Computed values

Compound, Space group, Case, Functional, Result
orthorhombic TiNiGe, "Pnma, #62", -, r2SCAN meta-GGA, ΔH_f -0.71 eV/atom
trigonal BaLaPd2Sb2, "P-3m1, #164", "(11-20) facet, 9.1 Å thick", HSE06 hybrid DFT, calculated band gap 0.00 eV
In2GaP3, P21, "neutral P vacancy (next to 1 Ga and 3 In), 24-atom cell", r2SCAN meta-GGA, mean outward relaxation of the nearest neighbours around the defect -0.137 Å; maximum displacement of a host atom from its unrelaxed position 0.517 Å
tetragonal HfZr3CN3, "P4mm, #99", "V_Zr (q = 0) defect (next to 4 C and 2 N), supercell size: 32 atoms", HSE06 hybrid DFT, mean density of states in a window of roughly ±0.4 eV centred on E_F 0.170 states/eV per atom